famatinite (Cu₃SbS₄), uniaxial [100] strain of +2% by AM05 -> DOS near E_F (about ±0.2 eV) 0.265 states/eV per atom, strain energy 1.276 meV atom⁻¹, uniaxial stress (+ tensile, − compressive) 1.015 GPa
CoV₃Ta₂ (space group R3̄m) by LDA (VWN) -> DOS near E_F (about ±0.2 eV) 1.206 states/eV per atom
In (space group I4/mmm) by DFT-LDA -> DOS near E_F (about ±0.2 eV) 0.441 states/eV per atom, Fermi velocity averaged over the Fermi surface 15.28 10⁵ m/s
B2 GaCo (space group Pm3̄m), +2% [001] uniaxial strain, lateral dimensions fixed by WC (remark: doubtful: the average over energy may be far from the value at the Fermi level itself, and can even change the other way) -> DOS near E_F (about ±0.2 eV) 0.673 states/eV per atom, Fermi velocity averaged over the Fermi surface 2.708 10⁵ m/s
InNi₄Ge₃ (space group Im3̄m) by HSE -> DOS near E_F (about ±0.2 eV) 0.314 states/eV per atom, isotropic shear modulus μ (Hill approximation) 18.20 GPa, E_VRH 52.39 GPa, elastic constant C11 174.2 GPa, elastic constant C12 129.5 GPa, elastic constant C44 15.86 GPa
Ta5Pt (space group Cmmm) by WC -> DOS near E_F (about ±0.2 eV) 0.754 states/eV per atom
In₄GaPd (space group P4/mmm) by N12 (remark: doubtful) -> DOS near E_F (about ±0.2 eV) 0.321 states/eV per atom
Mg₄Sr (space group I4/m) by HSE12 -> DOS near E_F (about ±0.2 eV) 0.394 states/eV per atom